Simulation summary

A C atom (in CH3O; bonded to 3 H and O) of reacted SiPh(OMe)3 (split into C8H11O2Si (on O) and CH3O (on Si)) on SiO2 (amorphous, dried, strained and exposed Si, free OH: 1.4/nm²) (coverage 0.69 per nm²) was studied in r2SCAN ΔSCF on r2SCAN+rVV10 geometries (remark: its lab check passed, but had no case like this; one small patch, and a learned potential made the glass; the surface is metastable, as it has a lower form; other products may be lower), where its BE(C 1s) relative to E_vac of the surface prior to adsorption (single-line experimental calibration) equals 291.56 eV.
An O atom (neighbours Ga at 1.83 Å (which has 4 O), Ga at 1.92 Å (4 O), In at 2.28 Å (4 O); 2.8 Å from the defect) at an O vacancy (charge 0; the missing O was bonded to 2 In and 2 Ga; nearest metals In at 1.6 Å, Ga at 2.0 Å, Ga at 2.4 Å, In at 2.6 Å and Zn at 2.9 Å) in a-InGaZnO4 (1 eV broadening, energy scale calibrated to ZnO's measured peak) was studied in r2SCAN with a full core hole (remark: such values missed their lab check; a learned potential made the glass), where its photon energy at which the O K-edge absorption cross section first reaches 0.25 Mb equals 531.23 eV, its centre of gravity of the oxygen K-edge X-ray absorption spectrum over 528–548 eV equals 538.60 eV, its energy of the 1st of 3 peaks in the oxygen K-edge X-ray absorption spectrum equals 533.4 eV, its energy of the 2nd of 3 peaks in the O K-edge XANES equals 536.9 eV and its O K-edge absorption peak energy (3rd of 3 peaks) equals 540.9 eV.
The reaction SiMe3(NMe2) → SiMe3* + NMe2* (SiMe3(NMe2) = (dimethylamino)trimethylsilane) on aminated monoclinic HfO2(001) with 3.8 × 10¹⁴ cm⁻² bridging NH2 and 3.8 × 10¹⁴ cm⁻² bridging OH (1.06 nm² cell) was studied in rev-vdW-DF2//r2SCAN+rVV10 (remark: r2SCAN+rVV10 missed its lab check on barriers; the slab has a lower form), where its barrier height measured from the adsorbed state equals 1.10 eV and its TS energy relative to separated reactants equals 0.49 eV.
Within harmonic transition-state theory on RPBE//rev-vdW-DF2, the reaction MoCp2Cl2* + Zn* → MoCp2Cl* + ZnCl* on Mo(110) (remark: the path may rise further; the barrier may be far too high, as the path may not begin at the reactant's lowest pose; only an estimate, as no saddle converged) is found to have a log10 of the forward rate coefficient in s⁻¹ per surface site at 200 °C, for unit coverages of the reactants of -7.5, a log10 of the forward rate coefficient in s⁻¹ per surface site at 300 °C, for unit coverages of the reactants of -3.8, a log10 of the forward rate coefficient in s⁻¹ per surface site at 400 °C, for unit coverages of the reactants of -1.2 and a log10 of the reverse rate constant in s⁻¹ at 300 °C, per site at unit coverages of -21.7.
Within r2SCAN with HSE06 band edges, interstitial Co in 4H-SiC [P63mc] (in the growth that favours it most, with chemical potentials relative to the elements of -0.4 eV for Co) (remark: a lower state may be missing; an unsure finite-size correction; not checked against measurements) is found to have a formation energy at the VBM for charge state +3 of 3.10 eV.
A vacancy of In in bixbyite In2O3 [Ia-3] (charge -2, spin 1/2, on the In site with 6 O at a mean 2.19 Å, about C1 symmetry, nucleus: In with 6 O at 2.15 to 2.20 Å, 2.2 Å from the atom with the most spin) was studied in hybrid DFT (HSE06) (remark: this charge is never the stable one; the isotropic part lacks core polarization), where its smallest-magnitude principal value of the ¹¹⁵In hyperfine tensor equals -161 MHz, its principal ¹¹⁵In hyperfine coupling constant of intermediate magnitude equals -162 MHz and its ¹¹⁵In HFC tensor principal value of greatest magnitude equals -163 MHz.
Within DD-PBE0 on HSE06 geometries, Sn on Si's site next to interstitial N in diamond cubic Si [Fd-3m] (charge 0, spin 1/2, about Cs symmetry, nucleus: Si with 3 Si at 2.34 to 2.37 Å and 1 Sn at 2.64 Å, 5.77 Å from the atom with the most spin) (remark: sensitive to the k-mesh; the isotropic part lacks core polarization) is found to have an A_iso(²⁹Si) of -89.3 MHz and an anisotropic part b of the silicon-29 hyperfine interaction (where A∥ = a + 2b) of -8.23 MHz.
Within PBEsol ΔSCF on r2SCAN geometries, the phosphorus–boron complex (PSi–BSi) in beta-Si3N4 [P63/m] (charge 0, atom: B with 4 N at 1.56 to 1.77 Å, part of the defect) (remark: such values missed their lab check, which had only other elements) is found to have a B 1s binding energy minus that of boron substituting for silicon in charge state -1 of 0.75 eV.
Within B2GP-PLYP-D3(BJ)//ωB97X-D3(BJ), the gas-phase dissociative electron attachment e⁻ + LiCp → Li + Cp⁻ (remark: not checked against measurements) is found to have a thermodynamic threshold energy at 0 K of 1.82 eV.
Within r2SCAN ΔSCF on HSE06 geometries, an O atom (bonded to 2 Si at 1.63 to 1.64 Å with an angle of 125°; 3.0 Å from the defect's centre; 2.8 Å into the amorphous SiO2 from the interface) at a Si dangling bond (backed by three C) with added F (charge 0; 0.3 Å into the amorphous SiO2 from the interface) in a stack of SiO2 on (1-100)-oriented SiC (4H polytype) (remark: atoms' shifts narrowly missed their lab check; one small model of the interface) is found to have an O 1s BE shift (reference: mean peak position inside the amorphous SiO2, defect absent) of -0.36 eV.
Within hybrid DFT (HSE06), tungsten substituting for zirconium (WZr) in monoclinic ZrO2 [P21/c] (in its lowest form at each charge) (remark: the supercell may bias an open shell's anisotropy; not checked against measurements) is found to have a change in defect formation energy at -1.5% volumetric strain under hydrostatic deformation, charge state +1, Fermi level at the VBM of -94 meV, a change in defect formation energy at +1.5% volumetric strain under hydrostatic deformation, charge state +1, Fermi level at the VBM of 82 meV, a formation energy at -2% (001) biaxial strain relative to the unstrained crystal, charge state +1, Fermi level at the valence band maximum of -317 meV, a formation energy at +2% (001) biaxial strain relative to the unstrained crystal, charge state +1, Fermi level at the valence band maximum of 214 meV, a strain-induced shift in formation energy for charge state q = +1 with EF at the valence band maximum, uniaxial stress along [100], ε = -1% of -62 meV and a strain-induced shift in formation energy for charge state q = +1 with EF at the valence band maximum, uniaxial stress along [100], ε = +1% of 62 meV.
Within ωB97M-V//ωB97X-D3(BJ), gaseous RhHCl (name: chlorohydridorhodium) (remark: not checked against measurements) is found to have a vertical ionization energy of 9.41 eV, an adiabatic IE with rearrangement upon ionization of 7.86 eV, a vertical electron affinity of 1.54 eV and an adiabatic EA of 2.21 eV.